Computed values

Task: estimate the r2SCAN ΔSCF on r2SCAN+rVV10 geometries result for an F atom (bonded to Hf of the surface; accepting an H bond from N; one of 2 alike) of reacted ClF3 (split into ClF (with no bond to the surface) and 2 × F (on Hf)) on aminated m-HfO2(001) with 3.8 bridging NH2/nm² and 3.8 bridging OH/nm² (coverage 0.95 per nm²) (remark: its lab check passed, but had no case like this; the surface is metastable, as it has a lower form; other products may be lower).
Answer: EB(F 1s) (adsorbate-free surface E_vac = 0, calibrated to one experimental line) 688.04 eV

Q: What does RPBE ΔSCF on r2SCAN+rVV10 geometries give for an F atom (in F4S, which has no bond to the surface; bonded to S; accepting an H bond from N; one of 2 alike) of reacted SF6 (split into F4S (with no bond to the surface) and 2 × F (on Ti)) on NH-terminated TiN(111) (1 ML of NH on the sites of the next N layer) (coverage 1.08 per nm²) (remark: its lab check passed, but had no case like this; an idealized termination; other products may be lower; a charge-transfer final state, so the main line may lie higher)?
A: The F 1s binding energy (referenced to the Fermi level, calibrated to one measured line) is 685.24 eV.

Q: What does PBEsol ΔSCF on r2SCAN+rVV10 geometries give for an F atom (bonded to 3 Ta of the surface; one of 2 alike) of reacted NF3 (split into N (on Ta) and 3 × F (on Ta)) on pristine tantalum (110) substrate (coverage 0.81 per nm²) (remark: its lab check passed, but had no case like this; other products may be lower)?
A: The F 1s binding energy (referenced to the Fermi level, calibrated to one measured line) is 685.76 eV.

Task: estimate the HSE06 ΔSCF result for an added F atom (bonded to 1 Si at 1.57 Å; 1.9 Å into the amorphous SiO2 from the interface) at a Si dangling bond (backed by three O) with added F (charge 0; 2.6 Å into the amorphous SiO2 from the interface) in a stack of SiO2-covered Si(001) (model #4) (remark: atoms' shifts narrowly missed their lab check; one small model of the interface).
Answer: F 1s BE (vs. Si VBM, calibrated to one measured peak) 686.01 eV

Task: estimate the PBEsol ΔSCF on r2SCAN+rVV10 geometries result for an F atom (bonded to W; one of 6 alike) of intact adsorbed WF6 on amorphous Si3N4 with 4.3 F and 4.3 NH per nm² (coverage 0.86 per nm²) (remark: its lab check passed, but had no case like this; one small patch, and a learned potential made the glass; the surface is metastable, as it has a lower form; at best metastable, as a reacted form is lower; less sure, as electrons probably drifted into a level that the hole pulls down).
Answer: EB(F 1s) (adsorbate-free surface E_vac = 0, calibrated to one experimental line) 690.39 eV

Q: What does r2SCAN ΔSCF on HSE06 geometries give for an added F atom (bonded to 2 Ga at 1.93 to 1.99 Å with an angle of 102°; 2.2 Å into the amorphous InGa3Zn2O8 from the interface) at an O vacancy with added 2 F (charge 0; 2.4 Å into the amorphous InGa3Zn2O8 from the interface) in a stack of HfO2 on InGa3Zn2O8 (both amorphous) (remark: atoms' shifts narrowly missed their lab check; one small model of the interface)?
A: The F 1s core level to amorphous InGa3Zn2O8 VBM energy separation (calibrated to one measured peak) is 683.22 eV.

Q: What does r2SCAN ΔSCF on r2SCAN+rVV10 geometries give for an F atom (bonded to 3 Pd of the surface) of the adsorbed product of the step WF6 → WF5* + F* on pristine palladium (111) substrate (coverage 0.95 per nm²) (remark: its lab check passed, but had no case like this; the product may have lower forms)?
A: The F 1s binding energy (referenced to the Fermi level, calibrated to one measured line) is 681.94 eV.

Q: What does r2SCAN ΔSCF on r2SCAN+rVV10 geometries give for an F atom (in F4W; bonded to W; one of 2 alike) of the adsorbed product of the step WF5* → WF4* + F* (earlier: WF6 dissociates at its bond to F) on pristine (0001) facet of α-phase Al2O3 (coverage 0.73 per nm²) (remark: its lab check passed, but had no case like this; the product may have lower forms; less sure, as electrons probably drifted into a level that the hole pulls down)?
A: The EB(F 1s) (adsorbate-free surface E_vac = 0, calibrated to one experimental line) is 690.36 eV.

Q: What does HSE06 ΔSCF on r2SCAN+rVV10 geometries give for a surface F atom (bonded to Al; accepting an H bond from Br; 0.1 Å below the adsorbate-free surface's top heavy atom) beside intact adsorbed HBr on AlN(0001) with 3/4 ML of F (1 ML = one per top-layer Al atom) (coverage 1.00 per nm²) (remark: its lab check passed, but had no case like this; the slab has an unscreened polarization field; the slab's own field lowers the top's lines by roughly 0.55 eV against the substrate's; at best metastable, as a reacted form is lower; a bond of the surface opens)?
A: The EB(F 1s) (adsorbate-free surface E_vac = 0, calibrated to one experimental line) is 691.30 eV.